Computed values

Task: estimate the PBE result for the (010) surface of PdNiSi2 in Pmc21 (11.9 Å film).
Answer: surface energy σ 1.7 J m-2

Task: estimate the PBEsol result for ordered Mg0.5Zn0.5Te (11-20) in P3m1 (slab thickness = 11.0 Å).
Answer: surface energy σ 0.3 J m-2

Q: What does PBE give for wolframite-type scandium orthotantalate (0 1 0) (slab thickness = 11.4 Å) (remark: doubtful: it includes the strain energy of another functional's geometry)?
A: The surface energy σ is 0.8 J m-2.

Q: What does r2SCAN+D4 give for the (001) surface of SrSi2 in P4332 (6.5 Å film)?
A: The surface energy σ is 1.0 J m-2.

Task: estimate the PBEsol result for rhombohedral nickel subsulphide (0001) (slab thickness = 4.7 Å).
Answer: surface energy σ 1.5 J m-2

Q: What does rSCAN give for InYN2 (1 0 0) in P4/nmm (slab thickness = 8.6 Å) (remark: doubtful: it includes the strain energy of another functional's geometry)?
A: The surface energy σ is 2.0 J m-2.

Task: estimate the LDA result for indium(III) nitride (10-10) (slab thickness = 9.2 Å) (remark: doubtful: it includes the strain energy of another functional's geometry).
Answer: surface energy σ 1.5 J m-2

Q: What does PET-OMat-S (machine-learned potential) give for NiTiGe (1 0 0) in Pnma (slab thickness = 6.2 Å)?
A: The surface energy σ is 1.9 J m-2.

Q: What does MACE-MPA-0 (machine-learned potential) give for the (10-11) surface of Pt3Pd2 in R-3m (7.1 Å film)?
A: The surface energy σ is 1.8 J m-2.

Q: What does PET-OMat-S (machine-learned potential) give for the (11-20) surface of Pb5S3Se2 in R-3m (8.5 Å film)?
A: The surface energy σ is 0.2 J m-2.

Task: estimate the vdW-DF-C09 result for indium(III) antimonide (1 1 0) (slab thickness = 9.2 Å).
Answer: surface energy σ 0.5 J m-2

Task: estimate the r2SCAN result for hcp lutecium (0001) (slab thickness = 21.9 Å) (remark: doubtful: it includes the strain energy of another functional's geometry).
Answer: surface energy σ 1.3 J m-2

Q: What does SCAN give for the (001) surface of rock-salt NaF in Fm-3m (13.9 Å film) (remark: doubtful: it includes the strain energy of another functional's geometry)?
A: The surface energy σ is 0.4 J m-2.

Q: What does SevenNet-l3i5 (machine-learned potential) give for GaCaGeH (11-20) in P3m1 (slab thickness = 6.2 Å)?
A: The surface energy σ is 0.7 J m-2.

Task: estimate the LDA result for the (110) surface of FePt2Hg in P4/mmm (6.1 Å film) (remark: doubtful: it includes the strain energy of another functional's geometry).
Answer: surface energy σ 2.3 J m-2

Q: What does PET-OMat-S (machine-learned potential) give for the (010) surface of GaAlAs2 in Cm (4.0 Å film)?
A: The surface energy σ is 0.5 J m-2.